Computed values

* Au1 Cr1 Pt6 in P4/mmm, Zn_Pt (next to 4 Au and 8 Pt), sublattice concentration 1/24: r2SCAN ΔE_sub -1.0 eV
* Mg5 S5 Se1 Sr1 in P1: r2SCAN hole effective mass (harmonic mean over directions) 0.597 m0, formation energy referenced to the C2/m phases of SrMg5Se6 and SrMg5S6 6.699 meV atom⁻¹
* Au1 C1 Ti3 in Pm-3m, B_C, sublattice concentration 1/8: r2SCAN density of electronic states g(E) within roughly 0.4 eV on either side of the Fermi level 0.555 states/eV per atom
* Fe5CoPt4 in Pmmm, (110) surface, 4.3 Å film: r2SCAN electron work function 4.8 eV
* Hf2Nb4CN5 in P3m1, neutral N vacancy (site 1 of 5), 48-atom cell: r2SCAN mean outward relaxation of the nearest neighbours around the defect 0.002 Å, largest displacement of a host atom 0.079 Å
* ordered Mg0.5Hg0.25Zn0.25Se in Cm: HSE06 volume 26 Å³/atom
* C4 Si1 Ti2 W1 in Pm, neutral V_W (site 2 of 2), 32-atom supercell, elemental reference states: PET-OMAD-S (machine-learned potential) E_f 3.7 eV
* In2 Ir3 Zr2 in R-3m: HSE06 elastic constant C33 260.0 GPa, elastic constant C44 50.47 GPa, polycrystalline Poisson's ratio ν (Hill average) 0.334
* Pd8Cu3 in C2/m, (100) surface, 8.3 Å film: PBEsol electron work function 5.0 eV
* Co2 Hf1 Si2 in I4/mmm, Bi_Si, 25% Bi substitution: PBEsol density of electronic states g(E) within roughly 0.4 eV on either side of the Fermi level 0.712 states/eV per atom, spin polarization near E_F 1.81 %, net spin magnetic moment per cell 0.217 μB, largest atomic spin magnetic moment 0.054 μB
* Bi1 Sc5 Si2 in Fmmm: r2SCAN density of electronic states g(E) within roughly 0.4 eV on either side of the Fermi level 1.073 states/eV per atom
* Ba2 Ni1 P8 Pd3 in P-4m2: HSE06 volume 19 Å³/atom